Calculated properties

La₁₀GaSi₅ (lanthanum gallium silicide) (space group C2, monoclinic) | r2SCAN | net magnetization: 0.0 μB per atom
KAgYCl₆ (potassium silver yttrium chloride) (space group C2, monoclinic) | HSE06 | largest unsigned sphere-projected magnetic moment among silver sites: 0.43 μ_B | largest unsigned sphere-projected magnetic moment among chlorine sites: 0.13 μ_B
La₃Cu₂Zn₂P₄ (lanthanum copper zinc phosphide) (space group P3̄m1, trigonal) | r2SCAN | imaginary dielectric function ε2 (interband only) at 3 eV: 10 | imaginary dielectric function ε2 (interband only) at 5 eV: 11
NiAs-type iron mononitride | r2SCAN | computed bandgap: 0.0 eV